{"formula": "Hf2VSnSe8", "sg": "P2/m", "case": "sheet, 1 layer", "xc": "r2SCAN+D3(BJ)", "remark": "not the ground state; doubtful", "magnetic moment [μ_B/atom]": 0.09}
{"formula": "Rh₅Al intermetallic", "case": "(101)-oriented film, slab thickness ca. 11 Å, Miller indices {331} in the underlying cubic lattice, Co substitution at the outermost Rh positions", "xc": "HSE", "near-Fermi-level density of states (DOS, window half-width ≈ 0.2 eV) [states/eV per atom]": 0.539, "spin polarization near the Fermi level [%]": -5.45, "largest single-site spin moment (m_max) [μ_B]": 2.412}
{"formula": "BaPtGa₃ intermetallic", "case": "(100)-oriented film, approx. thickness 11 Å, In instead of the outermost Ga", "xc": "HSE12s", "computed Eg [eV]": 0.00}
{"formula": "CuMn2Ge2", "sg": "P2/c", "case": "As substituting for Ge (6-fold site), 1 in 12", "xc": "GGA-PBEsol", "near-Fermi-level density of states (DOS, window half-width ≈ 0.4 eV) [states/eV per atom]": 0.615, "spin polarization near the Fermi level [%]": -11.98, "total spin magnetic moment of the cell [μ_B]": 19.65, "largest single-site spin moment (m_max) [μ_B]": 1.795}
{"formula": "In2Al5GaB2P10", "sg": "Cm", "xc": "GGA-PBEsol", "mean bond length at the Ga site for 4-fold coordination [angstrom]": 2.342, "mean bond length at the Al site for 4-fold coordination [angstrom]": 2.345}
{"formula": "YTaN₂O(110) surface", "sg": "Pmc2₁", "case": "9.4 Å thick", "xc": "r2SCAN+D3(BJ)", "ionization energy [eV]": 5.99}
{"formula": "ordered W₂.₅Mo₂.₅Ge₃", "sg": "P1", "case": "V(Ge)⁰ defect (next to 5 Mo and 5 W), 32-atom cell, μi = μi(pure element)", "xc": "HSE", "remark": "doubtful: it includes the strain energy of another functional's geometry", "E_form [eV]": 2.10}
{"formula": "Y₃RuAu₂ intermetallic", "sg": "P4/mmm", "case": "Ru(Au)⁰ defect, 24-atom simulation cell", "xc": "GGA-PBEsol", "near-Fermi-level density of states (DOS, window half-width ≈ 0.4 eV) [states/eV per atom]": 0.532}
{"formula": "In₇GaSe₅S₃", "sg": "P3m1", "xc": "r2SCAN+D3(BJ)", "lattice constant a [angstrom]": 3.927, "cell length c [angstrom]": 33.28}
{"formula": "Sn₂Si₅C₆Ge", "sg": "Cm", "xc": "DFT-LDA", "remark": "doubtful: it includes the strain energy of another functional's geometry", "heat of formation [eV atom⁻¹]": 0.24}
{"formula": "francium nickel sulfide Fr₂Ni₃S₄", "sg": "Fmmm", "case": "(110) face, 5.1 Å thick", "xc": "HSE", "electron affinity (EA) [eV]": 2.72}
{"formula": "Ga₃Al₂As₄Sb", "sg": "Cm", "xc": "GGA-PBEsol", "volume per atom [A^3/atom]": 23.9}
{"formula": "PtBi2", "sg": "Pnnm", "case": "(110) surface, 8.6 Å film", "xc": "r2SCAN+SOC", "remark": "doubtful", "near-Fermi-level density of states (DOS, window half-width ≈ 0.2 eV) [states/eV per atom]": 0.462}
{"formula": "SrAu₂SiTe₃Se", "sg": "P1", "xc": "r²SCAN", "bulk modulus B [GPa]": 23}
{"formula": "La3As2S", "sg": "Immm", "xc": "r2SCAN+SOC", "heat of formation [eV atom⁻¹]": -2.09}
{"formula": "titanium cobalt phosphide TiCoP", "sg": "Pnma", "case": "(001) face, 10.2 Å thick", "xc": "r2SCAN+rVV10", "E_surf [J m-2]": 3.12}
{"formula": "Mg₆LaCu₂ intermetallic", "sg": "P4/mmm", "case": "Mn(Cu) defect, doped with 25% manganese", "xc": "AM05", "total spin magnetic moment of the cell [μ_B]": 3.405, "largest single-site spin moment (m_max) [μ_B]": 3.774}
{"formula": "MnCoNi₆ intermetallic", "sg": "C2/m", "case": "Hᵢ⁰ defect, 32-atom cell, μi = μi(pure element)", "xc": "GGA-PBEsol", "E_form [eV]": -0.13}
{"formula": "SrPdCuAsSb", "sg": "P4/nmm", "xc": "HSE", "remark": "doubtful: it includes the strain energy of another functional's geometry", "heat of formation [eV atom⁻¹]": -0.73}
{"formula": "RhNi₅Cu₆ intermetallic", "sg": "P2/m", "case": "Al(Ni) defect (next to 8 Cu and 4 Ni), 1 of 10 replaced", "xc": "DFT-LDA", "near-Fermi-level density of states (DOS, window half-width ≈ 0.4 eV) [states/eV per atom]": 1.278, "total spin magnetic moment of the cell [μ_B]": 0.015, "largest single-site spin moment (m_max) [μ_B]": 0.004}
{"formula": "CsLaTe2", "sg": "C2/m", "xc": "HSE", "density ρ [g cm⁻³]": 5.020, "mean nearest-neighbor separation [angstrom]": 3.404, "mean bond length at the Te site for 3-fold coordination [angstrom]": 3.254}
{"formula": "RuNi₄ intermetallic", "sg": "I4/m", "case": "Cᵢ⁰ defect, in the ruthenium-rich limit, using a cell of 30 atoms", "xc": "OFR2", "remark": "doubtful: it includes the strain energy of another functional's geometry", "E_form [eV]": 0.69}
{"formula": "MoFe₄ intermetallic", "sg": "P-1", "xc": "SOGGA", "magnetic moment [μ_B/atom]": 1.69}
{"formula": "beryllium zinc telluride BeZn₂Te₃", "sg": "P3m1", "case": "(11-20) face, 6.3 Å thick", "xc": "HSE", "computed lowest direct band-gap energy E_dir [eV]": 2.671}